{"compound": "AuAl", "space_group": "P21/m", "system": "averaged over orientations, single crystal with fully diffuse surfaces", "method": "r2SCAN + SOC + a Boltzmann size-effect model", "remark": "not checked against measurements; its bulk resistivity comes from a calculation that missed its lab check", "resistivity at 295 K for a film thickness of 5 nm [μΩ-cm]": 31.7, "resistivity at 295 K for a film thickness of 10 nm [μΩ-cm]": 23.8, "resistivity at 295 K for a film thickness of 20 nm [μΩ-cm]": 19.6, "resistivity at 295 K for a film thickness of 50 nm [μΩ-cm]": 17.1}
{"compound": "ScGe", "space_group": "Cmcm", "system": "single-crystalline, (010) top surface, in-plane current with I ⟂ [001], specularity parameter p = 0 at all surfaces", "method": "r2SCAN + a Boltzmann size-effect model", "remark": "not checked against measurements; its bulk resistivity comes from a calculation that missed its lab check", "resistivity at 295 K for a film thickness of 5 nm [μΩ-cm]": 102, "resistivity at 295 K for a film thickness of 10 nm [μΩ-cm]": 84.2, "resistivity at 295 K for a film thickness of 20 nm [μΩ-cm]": 74.1}
{"compound": "β-PdZn", "space_group": "P4/mmm", "system": "single-crystalline, specularity parameter p = 0, average over crystal orientations", "method": "r2SCAN + a Boltzmann size-effect model", "remark": "not checked against measurements; its bulk resistivity comes from a calculation that missed its lab check", "resistivity at 295 K for a film thickness of 5 nm [μΩ-cm]": 15.3, "resistivity at 295 K for a film thickness of 10 nm [μΩ-cm]": 10.1, "resistivity at 295 K for a film thickness of 20 nm [μΩ-cm]": 7.19, "resistivity at 295 K for a film thickness of 50 nm [μΩ-cm]": 5.30}
{"compound": "bcc Ta", "system": "single-crystalline, (001) top surface, in-plane current with I ⟂ [100], specularity parameter p = 0 at all surfaces", "method": "r2SCAN + a Boltzmann size-effect model", "resistivity at 295 K for a film thickness of 5 nm [μΩ-cm]": 18.6, "resistivity at 295 K for a film thickness of 10 nm [μΩ-cm]": 16.1, "resistivity at 295 K for a film thickness of 20 nm [μΩ-cm]": 15.0}